Calculated properties

Task: estimate the hybrid DFT (HSE06) result for Ag2 Ca1 S4 Si1 [I222, orthorhombic].
Answer: high-frequency relative permittivity 5.57, refractive index (RI) 2.36, optical anisotropy Δn 0.216, sub-bandgap reflectance 0.164 and electronic polarizability 24.5 Å³ per formula unit

Q: What does DFT (r2SCAN) give for Hf6Pd7Al16 [Fm-3m]?
A: The phonon contribution to the Helmholtz free energy (T = 50 K) is 40 meV/atom, the phonon contribution to the Helmholtz free energy (T = 100 K) is 37 meV/atom, the phonon contribution to the Helmholtz free energy (T = 200 K) is 22 meV/atom, the phonon contribution to the Helmholtz free energy (T = 298 K) is -3 meV/atom, the phonon contribution to the Helmholtz free energy (T = 600 K) is -121 meV/atom and the phonon contribution to the Helmholtz free energy (T = 1000 K) is -335 meV/atom.

Task: estimate the DFT (r2SCAN) result for Zn2(BO3)(OH) [P21] (remark: signs depend on the cell's orientation).
Answer: electronic contribution to the Pockels coefficient r32 -0.42 pm/V, electronic contribution to the Pockels coefficient r12 -0.15 pm/V, electronic contribution to the Pockels coefficient r43 -0.42 pm/V, electronic contribution to the Pockels coefficient r63 -0.37 pm/V, electronic contribution to the Pockels coefficient r22 0.13 pm/V and electronic contribution to the Pockels coefficient r52 -0.38 pm/V

Q: What does DFT (r2SCAN) give for Na3RhCl6 [P-31c]?
A: The rms atomic displacement of sodium per Cartesian direction at 0 K is 0.075 Å, the rms atomic displacement of rhodium per Cartesian direction at 0 K is 0.041 Å and the rms atomic displacement of chlorine per Cartesian direction at 0 K is 0.063 Å.

Q: What does r2SCAN and HSE06 give for tetragonal LiYbF4?
A: The highest LO frequency of the IR-active modes is 583 1/cm.

Q: What does DFT (r2SCAN) give for ThB4O8 [C2/c] (at 300 K)?
A: The percentage ratio of third-order to harmonic forces under classical thermal sampling is 10, the percent of heat-carrying phonon scattering due to four-phonon processes is 5 and the off-diagonal contribution to lattice thermal conductivity in percent is 4.

Q: What does r2SCAN+U+rVV10 and HSE06 give for Co1 Mo1 O6 Te1 [P2_12_12, orthorhombic]?
A: The largest longitudinal piezoelectric stress constant is 0.09 C/m2, the maximum longitudinal piezoelectric coefficient d33* is 1.5 pC/N, the largest shear piezoelectric strain coefficient is 5.0 pC/N, the absolute value of the hydrostatic piezoelectric charge coefficient is 0.0 pC/N, the longitudinal piezoelectric g constant maximised over direction is 12.5 mV m/N and the square of the maximum thickness-mode electromechanical coupling factor is 0.1 %.

Task: estimate the r2SCAN+SOC result for Y4MgSe7 [Cm] (remark: The undoped crystal's own electrons and holes change the coefficient by 10 μV/K or more up to 10¹⁸ per cm³ at 900 K, and the second set's often at heavier doping and lower temperature too. Those values hang on the gap, and on giving electrons and holes the same relaxation time. r2SCAN usually makes a gap too narrow. HSE06 gives these bands a gap of 1.31 eV).
Answer: S (undoped, highest-σ direction, 600 K) -676 uV/K, S (undoped, highest-σ direction, 900 K) -468 uV/K, thermopower S at 600 K (undoped, direction of second-highest electrical conductivity) 879 uV/K, thermopower S at 900 K (undoped, direction of second-highest electrical conductivity) 661 uV/K, S (undoped, third-best conducting axis, 600 K) -206 uV/K and S (undoped, third-best conducting axis, 900 K) -153 uV/K

Q: What does r2SCAN+SOC give for free carriers (electrons) in Ca1 Ge2 Rh2 [I4/mmm, tetragonal] (remark: The undoped crystal's own electrons and holes change the coefficient by 10 μV/K or more up to 10²¹ per cm³ at 300 K, up to 10²¹ at 600 K and up to 10²¹ at 900 K, and the second set's often at heavier doping and lower temperature too. Those values, of which some even have their sign reversed, hang on the overlap, and on giving electrons and holes the same relaxation time. HSE06 gives these bands no gap)?
A: The thermoelectric power (TEP) at 600 K with doping of 1e+18 per cubic centimetre is 1 uV/K, the thermoelectric power (TEP) at 600 K with doping of 1e+19 per cubic centimetre is 1 uV/K, the thermoelectric power (TEP) at 600 K with doping of 1e+20 per cubic centimetre is 1 uV/K and the thermoelectric power (TEP) at 600 K with doping of 1e+21 per cubic centimetre is 1 uV/K.

Q: What does HSE06+SOC give for holes in BeAlSiO4(OH) [P21/c]?
A: The thermoelectric power (TEP) at 300 K with doping of 1e+18 per cubic centimetre is 732 uV/K, the thermoelectric power (TEP) at 300 K with doping of 1e+19 per cubic centimetre is 534 uV/K, the thermoelectric power (TEP) at 300 K with doping of 1e+20 per cubic centimetre is 336 uV/K and the thermoelectric power (TEP) at 300 K with doping of 1e+21 per cubic centimetre is 140 uV/K.

Task: estimate the DFT (r2SCAN) result for As4 Cd2 Ge1 [Pnma, orthorhombic].
Answer: average frequency weighted by the Cd partial VDOS 91 1/cm, average frequency weighted by the Ge partial VDOS 188 1/cm and average frequency weighted by the As partial VDOS 167 1/cm

Task: estimate the DFT (r2SCAN) result for F2 Mg1 S1 Sr1 [P4mm, tetragonal].
Answer: most intense Raman peak 221 1/cm, percentage share of the strongest Raman line in the spectrum's area 35, absolute Raman scattering efficiency of the strongest line 8.7 ×10⁻⁹ per cm per sr, differential Raman cross section per unit volume summed over all lines 25 ×10⁻⁹ per cm per sr and directionally averaged high-frequency permittivity 3.06

Q: What does r2SCAN+U give for La1 Mo1 O4 [C2/c, monoclinic] (at 600 K)?
A: The phononic part of the thermal conductivity is 1.8 W/m-K, the isotopically pure lattice thermal conductivity is 1.8 W/m-K, the phonon thermal conductivity κph in grains of size 100 nm is 1.6 W/m-K, the lattice thermal diffusivity (D_lat) is 0.65 mm²/s, the constant-volume volumetric heat capacity ρc_v is 2.81 MJ/(m³ K) and the anharmonic phonon linewidth as a percentage of phonon frequency (weighted by heat capacity) is 7.4.

Task: estimate the r2SCAN+SOC result for cinnabar HgTe (remark: The undoped crystal's own electrons and holes change the coefficient by 10 μV/K or more up to 10¹⁸ per cm³ at 600 K and up to 10¹⁹ at 900 K, and the second set's often at heavier doping and lower temperature too. Those values, of which some even have their sign reversed, hang on the gap, and on giving electrons and holes the same relaxation time. r2SCAN usually makes a gap too narrow. HSE06 gives these bands a gap of 0.89 eV).
Answer: electrical conductivity per relaxation time σ/τ of the undoped material at 600 K 0.014 ×10¹⁸ per Ω m s and electrical conductivity per relaxation time σ/τ of the undoped material at 900 K 0.22 ×10¹⁸ per Ω m s

Q: What does DFT (r2SCAN) give for Al3 N5 Sr3 [P-1, triclinic]?
A: The rms vibrational amplitude of Sr in the a direction at 298 K is 0.090 Å, the rms displacement of Sr along the b axis at 298 K is 0.088 Å, the square root of the c-axis mean-square displacement (MSD) of Sr at 298 K is 0.078 Å, the rms vibrational amplitude of Al in the a direction at 298 K is 0.065 Å, the rms displacement of Al along the b axis at 298 K is 0.067 Å and the square root of the c-axis mean-square displacement (MSD) of Al at 298 K is 0.064 Å.

Q: What does DFT (r2SCAN) give for B2 Ga1 Mg2 Rh5 [P4/mbm, tetragonal]?
A: The average frequency weighted by the Mg partial VDOS is 246 1/cm, the average frequency weighted by the Rh partial VDOS is 173 1/cm, the average frequency weighted by the Ga partial VDOS is 190 1/cm and the average frequency weighted by the B partial VDOS is 480 1/cm.